First-principles data

Compound & Symmetry & Method & Theoretical band gap E$_g$ [eV] \\
\hline
IrGe2 & Fm-3m & rev-vdW-DF2 & 0.00 \\
KVMoO6 & R3m & hybrid DFT (HSE06) & 3.20 \\